Formula  Symmetry  System  Method  Remark  Result
Ta₂W₃MoN₆  P3m1  neutral V_{N} center (next to 4 W), 48-atom supercell, elemental reference states  PET-OMAD-S (machine-learned potential)  -  energy of formation 1.2 eV
HfZrTi₂S₄Se₄  C2/m  -  HSEsol  -  me* 0.45 mₑ
Cd₄HgS₃Te₂  Cm  (010) slab, thickness t = 4.3 Å  HISS  -  ionisation energy 6.4 eV
VMn2As  Fm-3m  -  PBEsol  -  K0 264 GPa
PtPd₉Sn₂  P4/mmm  Cd_{Sn} center, site fraction 1/4  HSE06  doubtful: it includes the strain energy of another functional's geometry  substitution energy E_sub 1.0 eV
Mg2Ir3Zn3  Amm2  neutral Ir vacancy (site 1 of 2), 24-atom cell  PBEsol  -  DOS within ~0.4 eV of EF 0.464 states/eV per atom
BaLa2ZnO5  I4/mcm  Au substituting for Zn, 1 in 4  PBEsol  -  substitution energy E_sub 4.1 eV
Ti₅Nb₂C₆N  P1  -  r2SCAN  -  lattice parameter along the a axis 3.085 Å; b lattice parameter 6.892 Å; cell parameter along the c axis 7.562 Å